First-principles data

| compound | space group | theory | formation enthalpy [eV atom⁻¹] |
|---|---|---|---|
| NiZnGa | P42/mmc | r2SCAN | -0.29 |
| MnVSbO6 | P21/c | r2SCAN+U | -2.03 |
| Al2CaSiN4 | I-42m | r2SCAN | -1.38 |
| V2NaO4 | Pmmn | HSE06 | -2.52 |